Computed values

1. Cu7Zn16Zr6 [No. 225]: r²SCAN mean Bader charge (Zr) 1.29 e, mean Bader charge (Cu) -0.53 e, mean Bader charge (Zn) -0.25 e
2. ordered K2ZnGe0.5Si0.5 [No. 38]: r²SCAN mean Bader charge (K) 0.73 e, mean Bader charge (Zn) -0.24 e, mean Bader charge (Ge) -1.27 e, mean Bader charge (Si) -1.17 e
3. Co5IrNi6 [No. 71]: r²SCAN mean Bader charge (Co) 0.20 e, mean Bader charge (Ni) -0.06 e, mean Bader charge (Ir) -0.65 e
4. CaCu2Y2 [No. 127]: r²SCAN mean Bader charge (Ca) 1.08 e, mean Bader charge (Y) 1.29 e, mean Bader charge (Cu) -1.83 e